DFT results

Crystal & System & Theory & Remark & Result \\
\hline
(101)-oriented α-cristobalite SiO₂ with 4.9 single surface silanol groups per square nanometer & etch step (*NH)SiF3 + H2O(g) → *NH2 + SiF3(OH)(g) (H2O breaking the last Si-N back bond), lateral cell size: 1.63 nm² & RPBE//r2SCAN+rVV10 & not checked against measurements; a better way to the gas may need less & desorption energy E_des of the volatile product 0.47 eV \\
solid Hf(C5Me5)(C9H13N2)(Me)2 (C9H13N2 has SMILES CC(C)(C)N=Cc1ccc[n-]1) & P21/c phase, molecular solid, 4 formula units in each primitive cell & PBE0-D4//rev-vdW-DF2 & the same calculation in rev-vdW-DF2 missed its lab check on differences between like compounds & static sublimation energy without vibrational contributions 112.2 kJ mol⁻¹; ΔH_sub(298 K) estimated as ΔE_static − 2RT 107.3 kJ mol⁻¹; dispersion component (D4) of the static energy of sublimation 129.2 kJ mol⁻¹ \\
the gas-phase ligand exchange SiH2I2 + Zn(C2H5)2 → SiH2ICH2CH3 + Zn(C2H5)I & - & ωB97X-D3(BJ) & - & length of the first reactant's silicon–iodine bond undergoing reaction 2.41 Å; Si-I Mayer BO (reacting bond, reactant 1) 1.18; q_Hirshfeld(Si) in the first reactant 0.24 e; d(Zn–C) of the reacting bond in the second reactant 1.96 Å; Zn-C Mayer BO (reacting bond, reactant 2) 0.97; net atomic charge of Zn in the second reactant from Hirshfeld analysis 0.48 e \\
the gas-phase reaction [Sn(OtBu)2]2 → 2 Sn(OtBu)2 & - & r2SCAN-D4//PBE0-D3(BJ) & not checked against measurements & heat of dissociation at 298 K 165.1 kJ mol⁻¹ \\